First-principles data

DD-RSH-CAM run on monoclinic boron carbide (space group Cm, no. 8), interstitial Na atom (remark: this charge state isn't settled) finished: nearest-neighbour Na–B distance, charge state -1 = 2.01 Å